InAgBa₄ (P4/mmm, #123) by r²SCAN → Ag-site V_zz 1.75 ×10²¹ V/m², In-site V_zz -6.60 ×10²¹ V/m², In quadrupolar coupling constant C_Q (absolute value) 123 MHz, highest ν_NQR(In) 20.5 MHz
Bi(0001) on top of quartz-type SiO₂(0001) by r2SCAN+rVV10 → equilibrium interfacial distance d_0 3.37 angstrom
IrBaTeO₆ (P312, #149), 193Ir nuclear gamma resonance (NGR) spectrum by r²SCAN → ΔE_Q(Ir) -4.93 mm/s, Ir-site V_zz -31.0 ×10²¹ V/m², EFG asymmetry (Ir) 0.44
CrWP₂ (Imm2, #44) by r2SCAN + SOC → magnetic anisotropy constant K 1.40 MJ/m³, magnetocrystalline energy 0.48 meV per magnetic atom
AuRbPo₂ (P4/mbm, #127) by r2SCAN+rVV10 → Au quadrupolar coupling constant C_Q (absolute value) 318 MHz, highest ν_NQR(Au) 161 MHz
itsiite (CaBa₂Si₄B₂O₁₄) by r²SCAN → one-dimensional rms displacement of Ba atoms at 298 K 0.091 angstrom, one-dimensional rms displacement of Ca atoms at 298 K 0.082 angstrom, one-dimensional rms displacement of Si atoms at 298 K 0.070 angstrom, one-dimensional rms displacement of B atoms at 298 K 0.072 angstrom, one-dimensional rms displacement of O atoms at 298 K 0.097 angstrom
AuRu₂La₅ (I4/mcm, #140) by r²SCAN → Au-site V_zz -10.6 ×10²¹ V/m², EFG asymmetry (Au) 0.00
AlAuNiHf (P3̄m1, #164) by r²SCAN → Au-site V_zz -4.47 ×10²¹ V/m², EFG asymmetry (Au) 0.00, Au quadrupolar coupling constant C_Q (absolute value) 59.1 MHz, highest ν_NQR(Au) 29.6 MHz